[r2SCAN+U] SrCaFe(PO4)2 (P-1), at 300 K: lattice component of thermal conductivity (κl) = 2.1 W/(m·K), lattice thermal conductivity κl in the absence of isotopic disorder = 2.1 W/(m·K), lattice thermal conductivity at a grain size of 100 nm = 1.7 W/(m·K), thermal diffusivity α (lattice only) = 0.92 mm²/s, isochoric heat capacity per unit volume = 2.26 MJ/(m³ K), heat-capacity-weighted relative anharmonic linewidth (% of phonon frequency) = 2.9
[r2SCAN + SOC] Ru2Ge3 (Pbcn), holes (remark: The undoped crystal's own electrons and holes change the coefficient by 10 μV/K or more up to 10¹⁸ per cm³ at 600 K and up to 10¹⁹ at 900 K, and the second set's often at heavier doping and lower temperature too. Those values hang on the gap, and on giving electrons and holes the same relaxation time. In the DFT code and without spin-orbit coupling, HSE06 gives these bands a gap of 0.87 eV): Seebeck coefficient S at T = 300 K and doping concentration 1e+18 cm⁻³ = 334 uV/K, Seebeck coefficient S at T = 300 K and doping concentration 1e+19 cm⁻³ = 154 uV/K, Seebeck coefficient S at T = 300 K and doping concentration 1e+20 cm⁻³ = 43 uV/K, Seebeck coefficient S at T = 300 K and doping concentration 1e+21 cm⁻³ = 32 uV/K